monoclinic HfO2 (space group P21/c), Nb on Hf's site next to a vacancy of O, charge 0, spin 1/2, on the O site with 4 Hf at a mean 2.20 Å, about C1 symmetry, nucleus: Nb with 6 O at 2.04 to 2.24 Å, part of the defect and with the most spin by DD-PBE0 on HSE06 geometries (remark: transition-metal guests' couplings missed their lab check; the orbital term is left out, and may be large) -> anisotropic hyperfine constant b of ⁹³Nb (A∥ = a + 2b) -92.1 MHz